Simulation summary

Task: estimate the HSE result for Sr2Bi2Se5 (P-3m1).
Answer: calculated lowest direct bandgap 1.14 eV

Task: estimate the Boltzmann equation in r2SCAN+U result for hexagonal KCrO2 (P63/mmc, no. 194) (remark: without scattering by spins).
Answer: κ_lat anisotropy ratio (max/min) at room temperature from BTE calculations using r2SCAN with a Hubbard U correction 2.07, r2SCAN+U phonon thermal conductivity at room temperature in the direction of poorest heat conduction 13.7 W/mK and directionally averaged κL at room temperature (BTE, r2SCAN+U) 23.53 W/mK

Q: What does HSE give for SrGa2As2O7 (R32)?
A: The calculated E_gap is 5.4 eV.

Q: What does r²SCAN give for monoclinic Mn2Pd5Au5 (C2/m, no. 12)?
A: The maximum on-site magnetic moment is 4.27 μ_B, the magnetization is 0.57 T, the magnitude of the spin polarisation P at the Fermi energy is 3 % and the FM stabilisation energy against the most favourable competing order is 9 meV per magnetic atom.

Q: What does r²SCAN give for tetragonal SrSeO4 (I41/a, no. 88) (temperature: 300)?
A: The phonon thermal conductivity κph in the direction where it is highest, from the Boltzmann equation with r2SCAN at room temperature is 3.88 W/mK, the κL (avg., isotopically pure, 300 K, r2SCAN-BTE) is 3.55 W/mK, the four-phonon scattering rate of heat-carrying phonons normalized to their total rate at room temperature (Boltzmann equation, r2SCAN functional) is 7.6 %, the cutoff MFP giving half of the total lattice thermal conductivity at room temperature by the BTE with the r2SCAN meta-GGA is 13.3 nm, the r2SCAN phonon thermal conductivity in the a direction at room temperature from Boltzmann transport theory is 3.88 W/mK and the κ_lat,b (300 K, BTE, r2SCAN) is 3.88 W/mK.

Q: What does r2SCAN+rVV10 give for orthorhombic BiSb2Se4 (Cmcm, no. 63)?
A: The net magnetic moment μ is 0.0 Bohr magnetons per atom.

Task: estimate the GGA-PBEsol result for hexagonal SrAlSi (P-6m2, no. 187).
Answer: modulus of elasticity in shear 42 GPa and Young's modulus E 100 GPa

Q: What does r²SCAN give for a (010)-oriented orthorhombic Cs2Zn3S4 surface (Ibam, no. 72)?
A: The γ_surf is 0.3 J/m².